NiCo2Se4 (#227) was studied in r2SCAN, where its mean density of states in a window of roughly ±0.4 eV centred on E_F equals 0.512 states/eV per atom.

HMnO2 (#14) was studied in LDA, where its mean density of states in a window of roughly ±0.4 eV centred on E_F equals 0.422 states/eV per atom, its spin polarisation of the electronic states near the Fermi level equals -91.69 % and its maximum local spin moment equals 1.869 μ_B.

RuCo2Ni2Si10 (#160) (+1.2% (0001) biaxial strain) was studied in PBEsol, where its mean density of states in a window of roughly ±0.4 eV centred on E_F equals 0.306 states/eV per atom, its energy difference ΔE with respect to the unstrained lattice equals 2.743 meV atom⁻¹ and its average in-plane normal stress (+ tensile, − compressive) equals 2.997 GPa.

Within PBEsol, Nb7MoN8 (#25) (+2.4% (010) biaxial strain, out-of-plane dimension fixed) is found to have a mean density of states in a window of roughly ±0.4 eV centred on E_F of 0.265 states/eV per atom, an energy difference ΔE with respect to the unstrained lattice of 29.07 meV atom⁻¹ and an average in-plane normal stress (+ tensile, − compressive) of 18.04 GPa.

Pd2RuPtSi8 (#25) was studied in r2SCAN, where its mean density of states in a window of roughly ±0.4 eV centred on E_F equals 0.192 states/eV per atom.

Ge2Sn5C5 (#156) was studied in PBE, where its mean density of states in a window of roughly ±0.4 eV centred on E_F equals 0.313 states/eV per atom.

Ti2W2AlC3 (#156) (+0.5% (0001) biaxial strain) was studied in r2SCAN, where its mean density of states in a window of roughly ±0.4 eV centred on E_F equals 0.281 states/eV per atom, its energy difference ΔE with respect to the unstrained lattice equals 0.902 meV atom⁻¹ and its average in-plane normal stress (+ tensile, − compressive) equals 2.479 GPa.

Within PBE, orthorhombic Ni2Ge (-0.75% (010) biaxial strain) is found to have a mean density of states in a window of roughly ±0.4 eV centred on E_F of 0.494 states/eV per atom, an energy difference ΔE with respect to the unstrained lattice of 0.858 meV atom⁻¹ and an average in-plane normal stress (+ tensile, − compressive) of -1.530 GPa.